compound	symmetry	case	theory	remark	result	lab value
rutile germanium dioxide	-	(001) surface, 7.2 Å film	DFT (r2SCAN)	-	CBM depth below vacuum 6.1 eV	-
monoclinic Ge2 Ni1 Pt1	P2₁/m, No. 11	(010) surface, 3.6 Å film	DFT-PBEsol	-	avg. NN distance r_NN 2.415 Å; distance between the top and bottom atomic planes of the slab 2.742 Å; minimum interatomic distance 2.384 Å	-
NbMoS2Se2	P3m1	neutral Se vacancy (next to 3 Nb), 24-atom cell, from the pure elements	PET-MAD-S 1.6 (machine-learned potential)	doubtful: it includes the strain energy of another functional's geometry	defect formation energy 2.4 eV	-
AuCuSb2	P-3m1	(10-10) surface, 11.1 Å film	DFT (r2SCAN)	doubtful: it includes the strain energy of another functional's geometry	E_surf 0.3 J/m2	-
ZrSnSe4	P2/m	Ga substituting for Sn, under -3% of biaxial strain in the (100) plane ({0001} on the underlying hexagonal axes), 1 in 4	PBE+D3(BJ)	-	unit cell dimension a 6.050 Å; b 3.657 Å; lattice parameter c 6.509 Å; average nearest-neighbor distance at the 6-coordinate dopant site 2.631 Å; change in cell volume per atom -1.406 %	-
monoclinic ordered Sc₀.₇₅Al₀.₂₅N	P2₁/m, No. 11	-	DFT-PBEsol	doubtful: it includes the strain energy of another functional's geometry	heat of formation -1.8 eV atom⁻¹	-
orthorhombic Mo1 Nb2 S8 W1	Pmm2, No. 25	phosphorus dopant on a sulfur site (next to 1 Nb and 2 W), 1 in 16	DFT (r2SCAN)	doubtful: it includes the strain energy of another functional's geometry	substitution energy 2.0 eV	-
Y2C2IBr	-	neutral Y vacancy (site 1 of 2) in a sheet, 24-atom cell	DFT-PBEsol	doubtful	workfunction 4.3 eV	-
baddeleyite-type TaNO	-	(001) surface, 7.7 Å film	DFT-PBE	-	E_vac − E_VBM 6.8 eV	-
gallium oxide	-	(0001)-oriented film, about 9 Å thick	SCAN	-	CBM depth below vacuum 4.1 eV	-
orthorhombic Ag1 Au4	Immm, No. 71	(001) surface, 22.1 Å film	r²SCAN+D3(BJ)	-	workfunction 4.9 eV	-
monoclinic Ir1 Pd1 Pt2 Si4	Pm, No. 6	neutral silicon-site vacancy (site 1 of 4), 32-atom cell, from the pure elements	PET-OMat-S (machine-learned potential)	-	defect formation energy 1.5 eV	-
Pb3ZrTi2O9	Pm	neutral Pb vacancy (8-fold site), 30-atom cell	PBE0	doubtful	theoretical largest eigenvalue gap in the neighborhood of the Fermi level 2.629 eV	-
tetragonal Al1 In5 N6	P4̄m2, No. 115	-	rSCAN	-	theoretical largest eigenvalue gap in the neighborhood of the Fermi level 0.317 eV; theoretical energy gap between occupied and unoccupied states 0.317 eV	-
rhombohedral As1 Ga1 I1 Li1	R3m, No. 160	(112̄0) surface, 8.3 Å film	HSE06@PBE	-	theoretical VBM–CBM gap 2.0 eV	-
orthorhombic ordered Ge₀.₂₅Si₀.₇₅O₂	Cmmm, No. 65	nitrogen dopant on an oxygen site (site 3 of 3), 1 in 32	r²SCAN+D3(BJ)-ATM	-	total magnetic moment per cell 1 Bohr magnetons; largest single-site spin moment (m_max) 0.609 Bohr magnetons	-
tetragonal In1 N2 Y1	P4/mmm, No. 123	neutral interstitial yttrium, 32-atom cell, from the pure elements	PET-OMAD-S (machine-learned potential)	-	defect formation energy 2.1 eV	-
rhombohedral cesium oxide	R3̄m, No. 166	(112̄0) surface, 6.4 Å film	DFT-PBE	-	CBM depth below vacuum 1.6 eV	Cs2O (R-3m): electron affinity 0.6 eV (n-type)
gray arsenic	R3̄m, No. 166	(112̄0) surface, 5.7 Å film	DFT-PBE	-	avg. NN distance r_NN 2.390 Å; distance between the top and bottom atomic planes of the slab 3.525 Å; minimum interatomic distance 2.291 Å	-
orthorhombic Hf1 O12 Pb4 Sn2 Zr1	Amm2, No. 38	-	DFT-PBEsol	doubtful: it includes the strain energy of another functional's geometry	heat of formation -2.0 eV atom⁻¹	-
pyrite-type rhodium diselenide	-	(001) surface, 12.2 Å film	DFT-PBE	-	density of states within about 0.2 eV of the Fermi energy 0.423 states/eV per atom	-
C15 HfNi₂	-	-	DFT-PBE	-	density of states within about 0.4 eV of the Fermi energy 0.775 states/eV per atom	-
IrCo5	Cmmm	(010) surface, 15.8 Å film	MACE-MPA-0 (machine-learned potential)	-	E_surf 2.7 J/m2	-
rhombohedral Ba1 Pb1 S1 Se1	R3m, No. 160	(112̄0) surface, 6.8 Å film	DFT-PBE	-	theoretical VBM–CBM gap 1.2 eV	-
trigonal Al1 Cu1 Ni1	P3m1, No. 156	-	EAM (force field)	doubtful: it relaxed to a cell whose proportions differ from the given one's by over 8%	cell volume per atom 13 Å3/atom	-
Bi2 In1 Sb1 Te6	-	isolated sheet	PBEsol+D3(BJ)	doubtful	CBM depth below vacuum 4.6 eV	-
tetragonal trinickel tetrasulfide	I4₁/amd, No. 141	neutral nickel antisite on the sulfur site, 28-atom cell	DFT (r2SCAN)	-	mean outward relaxation of the nearest neighbours around the defect 0.115 Å; max. displacement of host atoms 0.319 Å	-
LaCoO3	R-3c	Ni substituting for Co, 1 in 8	DFT-PBEsol	-	substitution energy 0.4 eV	-
monoclinic Ir4 Mo2 Nb1 Si4 Ta1	Pm, No. 6	-	DFT-PBE	-	density of states within about 0.4 eV of the Fermi energy 0.510 states/eV per atom; DOS spin polarization near E_F 2.69 %; largest single-site spin moment (m_max) 0.425 Bohr magnetons	-
monoclinic C1 O8 Si3	C2, No. 5	-	DFT-PBEsol	-	longitudinal sound speed in the polycrystalline material 6.112 km/s; transverse wave speed c_T in a polycrystalline solid 4.327 km/s; elastic Debye temperature θ_D 615.0 K	-
tetragonal ordered CdS₀.₅Se₀.₅	P4/mmm, No. 123	-	DFT-PBEsol	-	unit cell dimension a 3.906 Å; lattice parameter c 5.527 Å	-
CuBS2	I-42d	(110) surface, 7.1 Å film	PET-OMAD-S (machine-learned potential)	-	E_surf 0.4 J/m2	-